Simulation summary

crystal	case	theory	remark	monolayer height, measured from the uncoated surface's highest atom to the molecules' highest atom with H omitted [Å]
bare (100)-oriented MgO surface	ordered monolayer of the carboxylic acid C9H18O2 (R-COOH → RCOO* + H*, R = octyl, H* on a surface anion), areal density 4.55 nm⁻², 2-molecule supercell	rev-vdW-DF2	this kind of calculation missed its lab check	11.1